Calculated properties

According to r2SCAN meta-GGA, Be on In's site at the In core of the Lomer edge dislocation in InP (F-43m) (Burgers vector 1/2⟨110⟩, line along ⟨110⟩, glide plane (001), core structure: 5/7 ring, one defect per 16.7 Å of line) (remark: the crystal between the cell's cores is strongly sheared) has a distance from Be to its nearest atom (at the core, charge +1) of 2.10 Å, a Löwdin charge of Be (at the core, charge +1) of 1.36 e, a distance of its best site from the core's centre (charge +1) of 3.1 Å and an excess Voronoi volume of its best site in the clean core (charge +1) of 5.7 %.